Simulation summary

- initially bare Ag(100), after adsorbing 18.1 F per nm², removal of one surface atom as Ag(g), 1.33 nm² cell: rev-vdW-DF2//r2SCAN+rVV10 (remark: not checked against measurements; a rebuilt layer, which a real surface needn't reach; an upper bound) E_removal (easiest site found, any ligands from the surface) 3.29 eV
- 4H-SiC(0001) with one H on each top Si atom, after adsorbing 6.1 HCl per nm², removal of one surface atom as SiCl3(g), simulation cell with a 0.98 nm² cross-section parallel to the surface: HSE06//r2SCAN+rVV10 (remark: not checked against measurements; a rebuilt layer, which a real surface needn't reach; an upper bound; on the hexagonally stacked one of this polytype's two terraces) E_removal (easiest site found, any ligands from the surface) 3.26 eV
- initially bare NbN(100), after replacing 2.6 N per nm² by 3 F each, removal of one surface atom as NF3(g), 0.78 nm² cell: RPBE//r2SCAN+rVV10 (remark: not checked against measurements; an upper bound) E_removal (easiest site found, any ligands from the surface) 11.35 eV
- Si(111) surface, reconstructed (2×2) with adatoms and rest atoms and initially bare, after adsorbing 3.9 HF per square nanometre, removal of one surface atom as SiF2(g), simulation cell with a 1.53 nm² cross-section parallel to the surface: r2SCAN+rVV10 (remark: not checked against measurements; a rebuilt layer, which a real surface needn't reach; an upper bound) E_removal (easiest site found, any ligands from the surface) 2.54 eV
- initially clean NiSi(010) (Pnma setting, b the shortest axis) after adsorption of 21.3 O/nm², removal of one surface atom as SiO(g), simulation cell with a 1.13 nm² cross-section parallel to the surface: rev-vdW-DF2//r2SCAN+rVV10 (remark: not checked against measurements; a rebuilt layer, which a real surface needn't reach; an upper bound; the starting surface has a lower form) E_removal (easiest site found, any ligands from the surface) 6.74 eV
- initially clean rutile GeO2(110) with 3.7 O atoms per nm² each replaced by 2 Cl atoms, removal of one surface atom as GeCl4(g), simulation cell with a 1.07 nm² cross-section parallel to the surface: r2SCAN+rVV10 (remark: not checked against measurements; an upper bound; sensitive to the slab's thickness) E_removal (easiest site found, any ligands from the surface) 1.86 eV
- 1.6 H atoms nm⁻² on initially bare Si0.5Ge0.5(100) with p(2×2) buckled dimers, removal of one surface atom as GeH(g), simulation cell with a 1.23 nm² cross-section parallel to the surface: r2SCAN+rVV10 (remark: not checked against measurements; an upper bound; one random arrangement of the alloy) E_removal (easiest site found, any ligands from the surface) 5.82 eV
- initially bare (100) surface of ZrN after N→O exchange of 1.2 per nm², removal of one surface atom as NO(g), simulation cell with a 0.84 nm² cross-section parallel to the surface: RPBE//r2SCAN+rVV10 (remark: not checked against measurements; an upper bound) E_removal (easiest site found, any ligands from the surface) 8.76 eV
- fluorinated monoclinic HfO2(001), with 7.6 bridging F per nm², after replacing 0.9 O per nm² by 2 F each, removal of one surface atom as HfF4(g), 1.05 nm² cell: RPBE//r2SCAN+rVV10 (remark: not checked against measurements; a rebuilt layer, which a real surface needn't reach; an upper bound; the starting surface has a lower form) E_removal (easiest site found, any ligands from the surface) 2.41 eV
- initially bare Al(100), after adsorbing 12.6 S per nm², removal of one surface atom as Al(g), 1.27 nm² cell: rev-vdW-DF2//r2SCAN+rVV10 (remark: not checked against measurements; a rebuilt layer, which a real surface needn't reach; an upper bound) E_removal (easiest site found, any ligands from the surface) 3.51 eV
- initially bare Ru(10-10), after adsorbing 2.2 Cl per nm², removal of one surface atom as Ru(g), 0.92 nm² cell: rev-vdW-DF2//r2SCAN+rVV10 (remark: not checked against measurements; an upper bound; its electronic state is in doubt; r2SCAN+rVV10's magnetism here may be an artefact) E_removal (easiest site found, any ligands from the surface) 8.31 eV
- Cl/O/W(110) (7.1 Cl nm⁻² adsorbed after ½ ML O in threefold hollows with 2×1 order), removal of one surface atom as WOCl4(g), simulation cell with a 1.13 nm² cross-section parallel to the surface: RPBE//r2SCAN+rVV10 (remark: not checked against measurements; a rebuilt layer, which a real surface needn't reach; an upper bound) E_removal (easiest site found, any ligands from the surface) 1.60 eV
- GaN(10-10):F,H (one F per top Ga, one H per top N) + 4.1 HF nm⁻², removal of one surface atom as GaF3(g), simulation cell with a 0.99 nm² cross-section parallel to the surface: rev-vdW-DF2//r2SCAN+rVV10 (remark: not checked against measurements; a rebuilt layer, which a real surface needn't reach; an upper bound) E_removal (easiest site found, any ligands from the surface) 2.17 eV
- rearranged form of fluorinated α-Al2O3(1-102), with terminal F and bridging F, after replacing 3.3 O per nm² by 2 F each, removal of one surface atom as AlF3(g), simulation cell with a 1.22 nm² cross-section parallel to the surface: HSE06//r2SCAN+rVV10 (remark: not checked against measurements; a rebuilt layer, which a real surface needn't reach; an upper bound) E_removal (easiest site found, any ligands from the surface) 2.85 eV
- α-quartz SiO2(0001) with 9.7 F per nm², after adsorbing 4.2 HF per nm², removal of one surface atom as H2O(g), 1.44 nm² cell: RPBE//r2SCAN+rVV10 (remark: not checked against measurements; a rebuilt layer, which a real surface needn't reach; an upper bound) E_removal (easiest site found, any ligands from the surface) 0.46 eV
- amorphous Si2N2O with 1.7 NH2, 3.4 OH and 3.4 NH per nm², after adsorbing 5.1 HF per nm², removal of one surface atom as SiF4(g), 1.18 nm² cell: r2SCAN+rVV10 (remark: not checked against measurements; a rebuilt layer, which a real surface needn't reach; an upper bound; one patch of a glass that a learned potential made; the starting surface has a lower form) E_removal (easiest site found, any ligands from the surface) 5.16 eV